{"compound": "ZrSi", "space_group": "Cmmm, orthorhombic", "method": "LDA", "lowest optical phonon at the zone centre (negative if imaginary) [cm⁻¹]": 110.8}
{"compound": "Na3CuBr4", "space_group": "P-43m, cubic", "method": "PW91", "lowest optical phonon at the zone centre (negative if imaginary) [cm⁻¹]": -34.88}
{"compound": "InGaP2", "space_group": "R-3m", "method": "CHGNet 0.3.0 (machine-learned potential)", "lowest optical phonon at the zone centre (negative if imaginary) [cm⁻¹]": -224.7}
{"compound": "PbZnSSe", "space_group": "P4/mmm", "method": "GGA-PBEsol", "lowest optical phonon at the zone centre (negative if imaginary) [cm⁻¹]": -142.1}
{"compound": "MnFe2Pd4Co5", "space_group": "Pmm2, orthorhombic", "method": "SevenNet-l3i5 (machine-learned potential)", "lowest optical phonon at the zone centre (negative if imaginary) [cm⁻¹]": -34.28}
{"compound": "ordered Ta0.25Nb0.75P", "space_group": "C2/m, monoclinic", "method": "PET-OMat-S (machine-learned potential)", "lowest optical phonon at the zone centre (negative if imaginary) [cm⁻¹]": -87.99}
{"compound": "hcp Sc", "space_group": "P63/mmc", "method": "GGA-PBEsol", "lowest optical phonon at the zone centre (negative if imaginary) [cm⁻¹]": 135.7}
{"compound": "MoN", "space_group": "P63/mmc, hexagonal", "system": "-2.4% equibiaxial strain in (0001)", "method": "r²SCAN", "lowest optical phonon at the zone centre (negative if imaginary) [cm⁻¹]": 118.7}